We ran rev-vdW-DF2//r2SCAN+rVV10 on the removal of one surface atom as Al(g) on initially bare Al(110), after adsorbing 17.8 H per nm² (0.90 nm² cell) (remark: not checked against measurements; a rebuilt layer, which a real surface needn't reach; an upper bound) and found that its energy of removal at the most favourable site found, using surface ligands where any are needed is 3.69 eV.

When a Hf atom (bonded to 6 O at 2.01 to 2.36 Å and 1 Ru at 2.86 Å; 2.7 Å into the amorphous HfO2 from the electrode's outer plane) in a stack of amorphous HfO$_2$ sandwiched between two Ru(0001) electrodes is calculated with DFT-r2SCAN (remark: one small model of the interface; the stack has a lower, rebuilt form), the Bader partial charge q of hafnium (ground state) is 2.59 e and the electron gain Δn at the core-hole site (bands within ~1 eV of E$_F$) is 0.28.

When Si(CH3)3(OC(CF3)(CHC(CF3)(O))) adsorbed on Ru(0001) is calculated with rev-vdW-DF2, the ΔZPE_ads is -0.07 eV, the total net Bader charge summed over the adsorbate atoms is -1.04 e, the Δφ on adsorption at 1.59 nm² per adsorbate is -0.59 eV and the highest harmonic vibrational frequency of the adsorbate is 3063 1/cm.

We ran rev-vdW-DF2 on the band of the O-H stretch of OH bonded to Si (2 modes per cell) at the reacting site before the step O-H* + SiCl4 → O-SiCl3* + HCl on amorphous SiO$_2$ with 4.1 OH/nm² (slab model with a cell area of 1.5 nm²) (remark: such values missed their lab check in r2SCAN+rVV10; one small patch, and a learned potential made the glass) and found that its mean harmonic wavenumber weighted by IR intensity is 3716 1/cm.